Simulation summary

Compound  Symmetry  Theory  Formation energy [eV per atom]
Cr3Al2B2  Cmmm  DFT (r2SCAN)  -0.34
Rb3KCe2Se6  No. 12  r²SCAN+rVV10  -1.70
HfCuAuZn  No. 216  DFT (r2SCAN)  -0.32
Zn2Sn  No. 44  DFT (r2SCAN)  0.09